Calculations on Ta2Ti2P3N [I4/mmm] with DFT (PBE) (remark: doubtful: it includes the strain energy of another functional's geometry) yield an excess enthalpy over a mechanical mixture of P4/mmm TaTiN₂ and P4/mmm TaTiP₂ of 191.3 meV/atom. With DFT (PBE), we obtain for Sn3Si5 [P-43m] a density of 3.992 g/cc, an average nearest-neighbor distance of 2.492 angstrom, a unit-cell parameter a of 5.911 angstrom, an average distance between Si and its 4 nearest neighbours of 2.534 angstrom and an average distance between Sn and its 4 nearest neighbours of 2.609 angstrom. Calculations on Sb_Ge (site 3 of 3) in SiGe [C2/m] (dopant: Sb, 5.56%) with DFT (r2SCAN) yield a unit-cell parameter a of 17.17 angstrom, a unit-cell parameter b of 3.933 angstrom, a c of 7.887 angstrom, an avg. dopant–NN distance (4 neighbors) of 2.593 angstrom and a volume change per atom of 1.176 %. With DFT-LDA, we obtain for Cd₃Hg₂ZnTe₆ [P3m1] (remark: doubtful: it includes the strain energy of another functional's geometry) an E_f of -0.2 eV/atom. Calculations on a sheet of α-MoCl3 [C2/m] (2 layers) with rev-vdW-DF2 yield an ionisation energy of 5.5 eV. Calculations on Nb substituting for Hf in HfZrTiN3 [P3m1] (1 in 4) with PET-OMAD-S (machine-learned potential) yield a substitution energy E_sub of 1.4 eV. With SCAN, we obtain for FePtSi₂ (001) [P2₁] (film 4.7 angstroms in thickness) (remark: doubtful: the gap is so narrow that the bands may be crossed or inverted) a theoretical lowest direct band-gap energy E_dir of 0.301 eV. Calculations on a free-standing 2D crystal of Ga₂TeSe [P3̄m1] (1-layer) with HSE06@PBE (remark: doubtful) yield a CBM depth below vacuum of 3.9 eV. With DFT (PBE), we obtain for InGaNAs [R3m] an E_f of 0.2 eV/atom. Calculations on GaAl₂PAs₂ (112̄0) [P3m1] (film 5.9 angstroms in thickness) with rev-vdW-DF2 yield a theoretical lowest direct band-gap energy E_dir of 0.444 eV. With DFT (PBE), we obtain for Ni3Al4 [C2/m] a unit-cell parameter a of 11.40 angstrom, a unit-cell parameter b of 3.885 angstrom, a c of 4.809 angstrom, a density of 4.650 g/cc, an average nearest-neighbor distance of 2.420 angstrom and a conventional-cell β of 107.8 °. Calculations on W substituting for Ta in rock-salt TaC [Fm-3m] (1 in 16) with DFT (PBE) yield a DOS within ~0.4 eV of EF of 0.316 states/eV per atom. With DFT (PBEsol), we obtain for Zn_Si in WGeSi [P4/mmm] (dopant: Zn, 25%) a DOS within ~0.4 eV of EF of 0.322 states/eV per atom. With MACE-MPA-0 (machine-learned potential), we obtain for Co₂AgCu [P4mm] an E_f of 0.2 eV/atom. Calculations on Ga_Al in Sc₂Al [P6₃/mmc] (1 out of 12) with DFT (PBEsol) yield a DOS within ~0.4 eV of EF of 1.118 states/eV per atom. Calculations on RuNiGe₂ (110) [P4/mmm] (film 6.5 angstroms in thickness) with DFT (PBE) yield an average nearest-neighbor distance of 2.537 angstrom, an extent of the slab's atomic coordinates along the surface normal of 4.581 angstrom and a shortest interatomic distance d_min of 2.449 angstrom. As measured, MgO (Fm-3m) has a mean surface energy of 1 J/m² (298 K). Calculations on the (10-10) surface of wurtzite MgO [P63mc] (8.6 Å film) with MACE-MPA-0 (machine-learned potential) yield a surface energy γ of 1.3 J m-2. Calculations on Zr_La in lanthanum hexaboride (LaB₆) [Pm3̄m] (1 out of 4) with DFT (r2SCAN) yield a DOS within ~0.4 eV of EF of 0.131 states/eV per atom. With DFT (PBE), we obtain for NiCu (110) [Pm3̄m] (film 8.0 angstroms in thickness) an average nearest-neighbor distance of 2.452 angstrom, an extent of the slab's atomic coordinates along the surface normal of 6.459 angstrom and a shortest interatomic distance d_min of 2.447 angstrom. Calculations on YSc5N6 [C2/m] with PET-OMAD-S (machine-learned potential) yield a bulk modulus B0 of 192 GPa. Calculations on Hf₂ZrSTe₅ [Cm] with r2SCAN+D3(BJ) yield an E_f of -1.1 eV/atom. Calculations on GeHf2N4 [Pm] with DFT (PBEsol) (remark: doubtful) yield a directional harmonic mean hole mass ⟨1/mh*⟩⁻¹ of 2.220 m_e. Calculations on RePtS₂Te₂ (110) [Imm2] (film 5.1 angstroms in thickness) with DFT (PBE) (remark: doubtful) yield a DOS within ~0.2 eV of EF of 0.300 states/eV per atom. With DFT (PBEsol), we obtain for Ir_Pt in Cs₂PtC₂ [P3̄m1] (1 out of 6) (remark: doubtful) a theoretical largest energy gap near the Fermi level of 0.749 eV. With r2SCAN+D3(BJ), we obtain for Sb_P (next to 4 Ga) in Ga₃AlP₄ [P4̄m2] (1 out of 16) a theoretical largest energy gap near the Fermi level of 1.547 eV and a theoretical HOMO-LUMO gap of 1.547 eV. Calculations on neutral V_Sb (site 3 of 5) in In₂Al₃Sb₅ [Cm] (30-atom supercell, referenced to the pure elements) with PET-OMat-S+D3(BJ) (machine-learned potential) yield a defect formation enthalpy ΔHf of 2.9 eV. With DFT (PBE), we obtain for SrHfMoO₆ [F4̄3m] a unit-cell parameter a of 7.987 angstrom. With DFT-LDA, we obtain for In_Ga (site 1 of 2) in GaAlN₂ [P3m1] (1 out of 8) (remark: doubtful: it includes the strain energy of another functional's geometry) a substitution energy E_sub of 1.9 eV. Calculations on MgCdIn₃AlO₈ [R3m] with optB88-vdW (remark: doubtful: it includes the strain energy of another functional's geometry) yield an excess enthalpy over a mechanical mixture of R3̄m Mg₂In₃AlO₈ and R3̄m Cd₂In₃AlO₈ of 8.242 meV/atom. With DFT (r2SCAN), we obtain for WMo2Si6 [C222] a unit-cell parameter a of 4.586 angstrom, a unit-cell parameter b of 7.939 angstrom and a c of 6.591 angstrom. With PET-OMAD-S (machine-learned potential), we obtain for PbSnSTe [R3m] (remark: doubtful: the cell is unstable against strain in DFT) a c44 of 41.10 GPa, a νH of 0.289, a polycrystalline longitudinal sound velocity of 3.278 km/s, a polycrystalline shear wave velocity of 1.785 km/s and a Debye temperature from elastic wave velocities of 194.5 K. With DFT (PBEsol), we obtain for O substituting for N in ScInN2 [R-3m] (1 in 14) a substitution energy E_sub of -1.8 eV.